Simulation summary

formula & case & functional & remark & length of the diffusive jump over the energy barrier [Å] & maximum displacement of any glass atom between the initial and final states of the hop [Å] & E$_{m}$ of that single hop from its higher-energy site (coarser settings) [eV] & activation energy for that single hop out of the deeper well (coarser computational settings) [eV] \\
\hline
amorphous SiO2 of ordinary density, built by bond switching & one HCl molecule, at one cell's bottleneck, in a ring of 7 Si and 7 O atoms, centred 2.27 Å from the nearest atom of the undisturbed glass, closest contact H to O 1.92 Å & r2SCAN+rVV10 & the glass is a bond-switching model; the top is approximate, as no saddle converged & 4.5 & 0.5 & 0.60 & 0.65 \\
BSG oxide with a 4:15 B-to-Si atomic ratio (simulation cell Si$_{30}$B$_{8}$O$_{72}$) & one He atom, at one cell's bottleneck, in a ring of 8 Si, 2 B and 10 O atoms, centred 2.48 Å from the nearest atom of the undisturbed glass, closest contact He to O 2.55 Å & r2SCAN+rVV10 & the glass is a bond-switching model & 5.1 & 0.1 & 0.10 & 0.11 \\
amorphous Sc2O3 & one He atom, at one cell's bottleneck, in a ring of 3 Sc and 3 O atoms, centred 1.82 Å from the nearest atom of the undisturbed glass, closest contact He to O 2.01 Å & r2SCAN+rVV10 & a learned potential made the glass & 3.1 & 0.2 & 0.90 & 1.08 \\
a-MgSiO$_{3}$ & one He atom, at one cell's bottleneck, in a ring of 3 Mg, 3 Si and 6 O atoms, centred 1.73 Å from the nearest atom of the undisturbed glass, closest contact He to Mg 1.93 Å & r2SCAN+rVV10 & a learned potential made the glass & 4.4 & 0.3 & 0.38 & 1.13 \\
amorphous Na2Si2O5 & one He atom, at one cell's bottleneck, in a ring of 4 Na, 1 Si and 5 O atoms, centred 1.21 Å from the nearest atom of the undisturbed glass, closest contact He to Na 1.92 Å & r2SCAN+rVV10 & a learned potential made the glass; bonds of the glass change & 5.0 & 0.3 & 0.13 & 0.62 \\
amorphous Y2Si2O7 & one Ne atom, at one cell's bottleneck, in a ring of 2 Y, 2 Si and 4 O atoms, centred 1.53 Å from the nearest atom of the undisturbed glass, closest contact Ne to O 2.32 Å & r2SCAN+rVV10 & a learned potential made the glass; bonds of the glass change & 2.3 & 1.4 & 0.36 & 1.00 \\
amorphous Ta3N5 & one Ar atom, at one cell's bottleneck, in a ring of 5 Ta and 5 N atoms, centred 1.78 Å from the nearest atom of the undisturbed glass, closest contact Ar to N 2.44 Å & r2SCAN+rVV10 & a learned potential made the glass; bonds of the glass change; a lower path may be missing & 3.2 & 1.7 & 0.86 & 2.92 \\
a-TiSi$_{2}$O$_{6}$ & one Ar atom, at one cell's bottleneck, in a ring of 3 Ti, 3 Si and 6 O atoms, centred 2.11 Å from the nearest atom of the undisturbed glass, closest contact Ar to O 2.64 Å & r2SCAN+rVV10 & a learned potential made the glass & 6.4 & 0.2 & 1.49 & 1.72 \\
a-HfAl$_{2}$O$_{5}$ & one Ar atom, diffusion bottleneck in a single cell, its center 1.09 Å from the closest atom of the guest-free glass, closest contact d(Ar–O) = 2.43 Å & r2SCAN+rVV10 & a learned potential made the glass; bonds of the glass change; one of the path's saddles is unconfirmed, so the barrier may be too low & 1.0 & 1.2 & 0.78 & 0.94 \\
a-Ga$_{2}$O$_{3}$ & one Ne atom, at one cell's bottleneck, in a ring of 4 Ga and 4 O atoms, centred 2.03 Å from the nearest atom of the undisturbed glass, closest contact Ne to O 2.20 Å & r2SCAN+rVV10 & a learned potential made the glass & 5.0 & 0.5 & 1.23 & 1.31 \\
a-As$_{2}$Se$_{3}$ & one CO2 molecule, diffusion bottleneck in a single cell, its center 1.46 Å from the closest atom of the guest-free glass, closest contact d(C–Se) = 2.87 Å & r2SCAN+rVV10 & a learned potential made the glass; a lower path may be missing; the top is approximate, as no saddle converged & 1.8 & 0.8 & 0.12 & 0.25 \\